Simulation summary

According to HSE06 on HSE06+D3(BJ) geometries, a B atom (bonded to 3 N at 1.44 Å; 1.8 Å into the h-BN from the interface) in a stack of h-BN on monolayer MoS2 (remark: one small model of the interface) has an IAO atomic charge of boron in the electronic ground state of 0.45 e.